r2SCAN+rVV10 gives the reaction O-H* + MoF6 → O-MoF5* + HF (with that O pulled off the surface in the product's settled form) on OH-terminated hexagonal La2O3(0001) at a coverage of 10.0 OH nm⁻² (1.20 nm² cell) (remark: an unconfirmed saddle; the slab has a lower form; the surface has many forms, and lower ones may exist) a Bader charge on the reacting O atom in the transition state of -1.14 e, a Bader charge on the reacting H atom in the transition state of 0.62 e, a Bader charge on the reacting Mo atom in the transition state of 3.11 e and a Bader charge on the reacting F atom in the transition state of -0.79 e.

transition-state theory on optB88-vdW//r2SCAN+rVV10 predicts that the reaction O-H* + Hf(OiPr)4 → O-Hf(OiPr)3* + iPrOH (Hf(OiPr)4 = tetraisopropoxohafnium) at a full inhibitor layer of aniline (bound by aniline + OH* → C6H6N* + H2O; 4.2 per nm²), less one molecule per cell, on a-HfO2 with an OH site density of 6.7 sites/nm² (1.19 nm² cell, gas at 10 Pa) (remark: not checked against measurements; a surface atom is drawn up, over an unknown barrier; crowded by its periodic images; from a constrained structure, not a true saddle; one patch of a glass that a learned potential made; the true top may be higher; with estimated vibrations) has a base-10 logarithm of the per-site net rate in s⁻¹ at 150 °C, assuming no competing reactions of -1.3, a base-10 logarithm of the per-site net rate in s⁻¹ at 250 °C, assuming no competing reactions of -1.6 and a base-10 logarithm of the per-site net rate in s⁻¹ at 350 °C, assuming no competing reactions of -2.2.

transition-state theory on HSE06-D3(BJ)//r2SCAN+rVV10 predicts that the reaction C5H13O3Si* + H* → C5H14O3Si at a full inhibitor layer of trimethoxy(propyl)silane (bound by Si(nPr)(OMe)3 + H* → SiC5H13O2* + CH4O; 2.0 per nm²) on amorphous WO3 with 4.1 OH/nm² (model of the native oxide on W) (1.46 nm² cell) (remark: r2SCAN+rVV10 missed its lab check on layers' densities and losses; one patch of a glass that a learned potential made; other bonds change too; the reference surface relaxed to a lower form) has an Arrhenius activation energy for desorption of the gaseous product at 250 °C of 1.64 eV and a 250 °C desorption rate constant of the gaseous product, as log10(k/s⁻¹) of 4.6.

r2SCAN+rVV10 gives Mo(CO)6 adsorbed on a full inhibitor layer of trimethoxy(propyl)silane (bound by Si(nPr)(OMe)3 → SiC5H13O2* + CH3O*; 1.7 per nm²), less one molecule per cell, on bare (100) face of TiN (1.78 nm² cell) (remark: not checked against measurements; the adsorbed precursor has a lower state, perhaps behind a barrier) a molecular E_ads, negative for exothermic adsorption of -1.14 eV.

transition-state theory on r2SCAN+rVV10 predicts that the reaction [C4H9O3P]H* + MoO2Cl2 → [C4H9O3P]MoO2Cl* + HCl at a full inhibitor layer of butylphosphonic acid (bound by BuPO3H2 → PC4H10O3* + ½ H2; 4.8 per nm²) on bare Pt(111) surface (1.67 nm² cell, gas at 10 Pa) (remark: not checked against measurements; with estimated vibrations) has an E_a(from adsorbed state, 400 °C) in the Arrhenius rate law of 0.95 eV, a base-10 logarithm of the Arrhenius A factor for reaction from the adsorbed precursor state in s⁻¹ at 400 °C of 13.2, a base-10 logarithm of the unimolecular rate constant from the adsorbed state in s⁻¹ at 400 °C of 6.1 and a log10 of the reaction probability at 400 °C of -6.0.

transition-state theory on optB88-vdW//r2SCAN+rVV10 gives the reaction Ru(EtCp)2 → C14H17Ru* + H* (by C-H scission, with the H going to the surface's N; Ru(EtCp)2 = bis(ethylcyclopentadienyl)ruthenium) on bare tetragonal W2N(001), β-Mo2N-type (1.46 nm² cell, gas at 10 Pa) (remark: r2SCAN+rVV10 missed its lab check on sticking probabilities; crowded by its periodic images; its electronic state is in doubt; the adsorbed molecule has a nearly broken bond; the product can fall back, so it assumes a further step that takes 1 s; the slab has a lower form; with estimated vibrations) a base-10 logarithm of the per-site net rate in s⁻¹ at 150 °C, assuming no competing reactions of -12.6, a base-10 logarithm of the per-site net rate in s⁻¹ at 250 °C, assuming no competing reactions of -10.1, a base-10 logarithm of the per-site net rate in s⁻¹ at 350 °C, assuming no competing reactions of -8.4 and a base-10 logarithm of the per-site net rate in s⁻¹ at 450 °C, assuming no competing reactions of -7.2.

transition-state theory on r2SCAN+rVV10 (no better than guessing on published processes) predicts that the initial uptake of bis(ethylbenzene)molybdenum with no inhibitor on bare Mo(110) relative to amorphous Si3N4 carrying F (4.3 nm⁻²) and NH (4.3 nm⁻²) (precursor at 10 Pa) (remark: this method missed its lab check on sticking probabilities; first steps on ideal surfaces, not a film's selectivity; one patch of a glass that a learned potential made; the slab has a lower form; this approach missed its lab check on selectivity; uptake on Mo(110) may be too high; uptake on fluorinated Si3N4 is rough) has a log10 of the uptake rate on Mo(110) over that on fluorinated Si3N4 at 150 °C of 20.8, a log10 of the uptake rate on Mo(110) over that on fluorinated Si3N4 at 250 °C of 18.2 and a log10 of the uptake rate on Mo(110) over that on fluorinated Si3N4 at 350 °C of 16.3.

transition-state theory on optB88-vdW//r2SCAN+rVV10 gives ethanol adsorbed on bare cubic TaN(100), distorted (1.54 nm² cell, gas at 10 Pa) (remark: not checked against measurements; a structure isn't fully relaxed; its electronic state is in doubt; the ideal slab's distortion is peculiar to this cell) a log₁₀ of the equilibrium fractional surface coverage of the undissociated molecule at 250 °C, reactions excluded of -2.0.

transition-state theory on r2SCAN+rVV10 gives the reaction C6H5S* + H2 → PhSH + H* at a full inhibitor layer of benzenethiol (bound by PhSH → C6H5S* + ½ H2; 5.4 per nm²) on bare Cu(111) surface (1.48 nm² cell, gas at 10 Pa) (remark: this method missed its lab check on layers' densities and losses; a higher saddle may lie on the way; may be too slow, as its settled product isn't used; the loss may only thin the layer) a base-10 logarithm of the per-site net rate in s⁻¹ at 150 °C, assuming no competing reactions of -7.7, a base-10 logarithm of the per-site net rate in s⁻¹ at 250 °C, assuming no competing reactions of -5.6, a base-10 logarithm of the per-site net rate in s⁻¹ at 350 °C, assuming no competing reactions of -4.2 and a base-10 logarithm of the per-site net rate in s⁻¹ at 450 °C, assuming no competing reactions of -3.1.

rev-vdW-DF2//r2SCAN+rVV10 gives the reaction Ru(tmm)(CO)3 → Ru(tmm)(CO)2* + CO (Ru(tmm)(CO)3 = tricarbonyl(trimethylenemethane)ruthenium) on β-Si3N4(0001) covered with Cl (6.0 nm⁻²) and NH (6.0 nm⁻²) (1.50 nm² cell) (remark: r2SCAN+rVV10 missed its lab check on barriers) a barrier height measured from the adsorbed state of 1.84 eV and a transition-state energy relative to the separated reactants of 1.52 eV.

transition-state theory on ωB97M-V//r2SCAN+rVV10 gives the reaction C10H23OSi* + H* → C10H24OSi at a full inhibitor layer of (dimethylamino)dimethyl(octyl)silane (bound by SiMe2(nOct)(NMe2) + H* → SiC10H23* + C2H7N; 2.8 per nm²) on a-SiO2 with an OH site density of 4.1 sites/nm² (1.45 nm² cell) (remark: r2SCAN+rVV10 missed its lab check on layers' densities and losses; one patch of a glass that a learned potential made; the slab has a lower form; with estimated vibrations) an Arrhenius activation energy for desorption of the gaseous product at 250 °C of 1.21 eV and a 250 °C desorption rate constant of the gaseous product, as log10(k/s⁻¹) of 7.8.

transition-state theory on optB88-vdW//r2SCAN+rVV10 predicts that the reaction Ru(EtCp)2 → Ru(EtCp)* + EtCp* (Ru(EtCp)2 = bis(ethylcyclopentadienyl)ruthenium) on bare Ta(110) surface (1.23 nm² cell, gas at 10 Pa) (remark: r2SCAN+rVV10 missed its lab check on sticking probabilities; a higher saddle may lie on the way; the adsorbed molecule has a nearly broken bond) has an E_a(from adsorbed state, 250 °C) in the Arrhenius rate law of 0.62 eV and a base-10 logarithm of the unimolecular rate constant from the adsorbed state in s⁻¹ at 250 °C of 7.9.

optB88-vdW//r2SCAN+rVV10 gives MoO2Cl2 adsorbed on a full inhibitor layer of phenylphosphonic acid (bound by PhPO3H2 → PC6H6O3* + ½ H2; 2.0 per nm²) on bare Mo(110) surface (1.54 nm² cell) (remark: not checked against measurements) a molecular E_ads, negative for exothermic adsorption of -2.31 eV.

transition-state theory on r2SCAN+rVV10 gives the reaction Ru(EtCp)2 → C14H17Ru* + H* (by C-H scission; Ru(EtCp)2 = bis(ethylcyclopentadienyl)ruthenium) at a full inhibitor layer of aniline (bound by aniline → C6H6N* + ½ H2; 3.0 per nm²) on bare Rh(111) surface (0.99 nm² cell, gas at 10 Pa) (remark: not checked against measurements; r2SCAN+rVV10's magnetism here may be an artefact; with estimated vibrations) a log10 of the rate constant of the reverse reaction in s⁻¹ at 250 °C of 10.7 and a log10 of the reaction probability at 250 °C of -11.6.

HSE06-D3(BJ)//r2SCAN+rVV10 predicts that the reaction GeCl4 → GeCl3* + Cl* (opening one of the surface's Si-Si bonds) on H-passivated Si(110) with a single H bonded to every outermost Si atom (1.25 nm² cell) (remark: not checked against measurements) has a reaction energy before product desorption, relative to the separated reactants of 0.35 eV.

transition-state theory on optB88-vdW//r2SCAN+rVV10 gives the reaction C2H3O2* + H2 → AcOH + H* at a full inhibitor layer of acetic acid (bound by AcOH → C2H3O2* + H*; 3.2 per nm²) on pristine C54-TiSi2(001) (1.57 nm² cell, gas at 10 Pa) (remark: r2SCAN+rVV10 missed its lab check on layers' densities and losses; other bonds change too; the saddle covers only part of the step; the slab has a lower form) an E_a(from adsorbed state, 250 °C) in the Arrhenius rate law of 0.97 eV, a base-10 logarithm of the unimolecular rate constant from the adsorbed state in s⁻¹ at 250 °C of 2.1, a log10 of the rate constant of the reverse reaction in s⁻¹ at 250 °C of 11.7 and a log10 of the reaction probability at 250 °C of -12.5.

transition-state theory on rev-vdW-DF2//r2SCAN+rVV10 gives the reaction Mo(MeCp)(CO)2(NO) → Mo(MeCp)(CO)(NO)* + CO (Mo(MeCp)(CO)2(NO) = dicarbonyl(methylcyclopentadienyl)(nitrosyl)molybdenum) on OH-terminated a-MoO3 (4.1 OH/nm²) as a model for molybdenum native oxide (1.46 nm² cell, gas at 10 Pa) (remark: this method missed its lab check on sticking probabilities; an upper limit; from a constrained structure, not a true saddle; one patch of a glass that a learned potential made; other bonds change too; with estimated vibrations) a base-10 logarithm of the per-site net rate in s⁻¹ at 150 °C, assuming no competing reactions of -2.0, a base-10 logarithm of the per-site net rate in s⁻¹ at 250 °C, assuming no competing reactions of -1.3, a base-10 logarithm of the per-site net rate in s⁻¹ at 350 °C, assuming no competing reactions of -1.0 and a base-10 logarithm of the per-site net rate in s⁻¹ at 450 °C, assuming no competing reactions of -1.0.

transition-state theory on rev-vdW-DF2//r2SCAN+rVV10 predicts that the reaction HfCl4 → HfCl3* + Cl* at a full inhibitor layer of 3-hexyne (bound by hexyne + H* → C6H11*; 2.8 per nm²), less one molecule per cell, on wurtzite CoO(0001) with 5.7 bridging OH per nm² (a model of native cobalt oxide) (1.40 nm² cell, gas at 10 Pa) (remark: not checked against measurements; the product can fall back, so it assumes a further step that takes 1 s; this method nearly closes the oxide's gap; with estimated vibrations) has a base-10 logarithm of the per-site net rate in s⁻¹ at 150 °C, assuming no competing reactions of 0.3, a base-10 logarithm of the per-site net rate in s⁻¹ at 250 °C, assuming no competing reactions of 0.4 and a base-10 logarithm of the per-site net rate in s⁻¹ at 350 °C, assuming no competing reactions of 0.6.

transition-state theory on ωB97M-V//r2SCAN+rVV10 gives the reaction Ru(PhEt)(Et-chd) → Ru(PhEt)* + Et-chd (Ru(PhEt)(Et-chd) = (1-ethyl-1,4-cyclohexadiene)(ethylbenzene)ruthenium) on amorphous Al2O3 with a surface F density of 7.2 nm⁻² (1.11 nm² cell, gas at 10 Pa) (remark: not checked against measurements; one patch of a glass that a learned potential made; the slab has a lower form) an Arrhenius activation energy for desorption of the gaseous product at 250 °C of 0.44 eV and a 250 °C desorption rate constant of the gaseous product, as log10(k/s⁻¹) of 12.1.

r2SCAN+rVV10 gives the reaction Ge-H* + RuCp2 → Ge-Ru(C5H5)* + CpH (RuCp2 = bis(cyclopentadienyl)ruthenium) on Si0.5Ge0.5(100)-(2×1) slab with one H adsorbed on each atom of the surface dimers (1.22 nm² cell) (remark: this method missed its lab check on barriers; one random arrangement of the alloy) a barrier height measured from the adsorbed state of 1.84 eV and a transition-state energy relative to the separated reactants of 1.26 eV.

rev-vdW-DF2//r2SCAN+rVV10 gives W(CO)6 adsorbed on a full inhibitor layer of butanethiol (bound by BuSH → C4H9S* + ½ H2; 6.1 per nm²) on bare W(110) surface (1.48 nm² cell) (remark: not checked against measurements) a molecular E_ads, negative for exothermic adsorption of -0.28 eV.

r2SCAN+rVV10 gives the reaction HfCl4 → HfCl4* (between the inhibitors) at a full inhibitor layer of 3-hexyne (bound by hexyne + H* → C6H11*; 2.8 per nm²) on OH-covered Cu2O(100) (5.6 bridging OH per nm²), a model for native Cu oxide (1.43 nm² cell) (remark: not checked against measurements) a reaction energy before product desorption, relative to the separated reactants of -1.88 eV.

r2SCAN+rVV10 predicts that the reaction C4H11OSi* + H2 → SiMe3(OMe) + H* at a full inhibitor layer of methoxytrimethylsilane (bound by SiMe3(OMe) → SiC4H11O* + ½ H2; 2.5 per nm²) on bare Ru(0001) (1.57 nm² cell) (remark: some of the layer's molecules broke further as it was packed) has a Bader charge on the reacting C atom in the transition state of -0.94 e and a Bader charge on the reacting O atom in the transition state of -1.40 e.

transition-state theory on optB88-vdW//r2SCAN+rVV10 (no better than guessing on published processes) predicts that the initial uptake of methoxo(methyl)bis(methylcyclopentadienyl)hafnium with no inhibitor on clean Ru(0001) surface versus an a-HfO2 surface with 6.7 OH groups per nm² (precursor at 10 Pa) (remark: r2SCAN+rVV10 missed its lab check on sticking probabilities; first steps on ideal surfaces, not a film's selectivity; one patch of a glass that a learned potential made; this approach missed its lab check on selectivity; uptake on HfO2 may be too low; uptake on Ru(0001) may be too high) has a log10 of the uptake rate ratio of Ru(0001) to HfO2 at 350 °C of 2.8.